Compound; Symmetry; System; Functional; Remark; Result
6H-barium germanate; P6₃/mmc, no. 194; -; r²SCAN; -; enthalpy of formation -2.38 eV atom⁻¹
Ca₅O₂₄Tc₆; C2, no. 5; -; HSE; the magnetic order is undecided; "highest magnetic moment on any atom 0.42 μ_B; μ_0M_s 0.05 T; E(lowest non-FM order) − E(FM) -3 meV per magnetic atom"
AlFe₆Si₂TaTi₂; Immm, no. 71; -; HSE; -; "theoretical Eg^dir 2.12 eV; theoretical E_gap with SO coupling 1.84 eV"
Al₄Cd₃Se₁₅Zn₇; P1, no. 1; -; r²SCANh; -; theoretical bandgap 2.84 eV
Se₄SnZn₂; I4̄, no. 82; -; r²SCAN+rVV10; -; enthalpy of formation -0.64 eV atom⁻¹
thallium hexafluorogermanate; R3̄m, no. 166; -; r²SCAN; -; "shear modulus μ 7 GPa; Young's modulus of elasticity 20 GPa"
Zn3TeO4F4; P2/m; -; r²SCAN+rVV10; -; enthalpy of formation -1.96 eV atom⁻¹
Ca₃Na₃NbO₇; R3, no. 146; ion: Cu, by: interstitial, directions: 1; HSE06 (on a learned potential's structures, which DFT didn't relax again where its forces were small, with any size correction from that potential's own relaxations, and in HSE06's lattice); -; lowest barrier to long-range interstitial Cu migration with the HSE06 hybrid functional 0.81 eV
NaTaW3S8; P63/mmc; -; r²SCAN; -; "crystal density 6.26 g/cm^3; energy relative to competing phases 2 meV/atom; cohesion energy 5.43 eV atom⁻¹"
chalcopyrite Ga₀.₅Al₀.₅N; -; -; HSE; -; theoretical bandgap 4.22 eV
Co₄Sb₃Ti₃; Imm2, no. 44; -; r²SCAN; -; "crystal density 7.90 g/cm^3; energy relative to competing phases 128 meV/atom; cohesion energy 4.52 eV atom⁻¹; total DOS at the Fermi energy 0.25 per eV per atom"
CsNbN2; I-42d; -; r²SCAN; -; magnetic moment 0.00 Bohr magnetons per atom
β-InSe; P63/mmc; -; rev-vdW-DF2; -; magnetic moment 0.00 Bohr magnetons per atom
La₂O₄Sr; I4̄2d, no. 122; -; r²SCAN; -; magnetic moment 0.00 Bohr magnetons per atom
AlCoNb; Pnma, no. 62; -; r²SCAN; -; magnetic moment 0.66 Bohr magnetons per atom
LaO₃; Cmcm, no. 63; (010) face; r²SCAN; -; ionization energy 5.39 eV